Calculated properties

1. tetragonal V<sub>2</sub>Sb(001) in I4/mmm, #139: r2SCAN specific surface energy 0.60 J/m^2
2. SrMg2Ga2N4 in P4/m, (130) surface: r2SCAN specific surface energy 1.29 J/m^2
3. monoclinic LiGeSbTe<sub>3</sub>(10-1) in Cm, #8: r2SCAN+rVV10 specific surface energy 0.38 J/m^2
4. orthorhombic LaInS<sub>3</sub>(101) in Pnma, #62: r2SCAN specific surface energy 0.55 J/m^2
5. monoclinic Nb<sub>2</sub>NiSi<sub>2</sub>(20-1) in C2/m, #12, spin polarisation off: r2SCAN specific surface energy 2.30 J/m^2
6. Ti4CuN2 in Cmcm, (130) surface: r2SCAN specific surface energy 1.94 J/m^2
7. cubic Ti<sub>6</sub>PtBi(111) in Pm-3, #200: r2SCAN specific surface energy 1.75 J/m^2
8. orthorhombic InS(100) in Pnnm, #58: r2SCAN (remark: perhaps lowered by a distortion) specific surface energy 0.45 J/m^2